Computed values

1. LaAu5 (space group F-43m): DFT (PBEsol) bulk modulus 134 GPa
2. ScP (space group Pm-3m, #221): rSCAN electronic DOS in a window of about ±0.2 eV centered on the Fermi energy 0.486 states/eV per atom
3. Ti$_2$GaAl$_3$ (space group R-3m, #166), keeping the Hf$_2$GaAl$_3$ lattice: HSE06 hybrid DFT bulk modulus 83 GPa
4. LaCuAl (space group P-6m2, #187), keeping the LaPdAl lattice: rev-vdW-DF2 electronic DOS in a window of about ±0.2 eV centered on the Fermi energy 1.200 states/eV per atom, average electron speed at the Fermi level 2.734 10⁵ m/s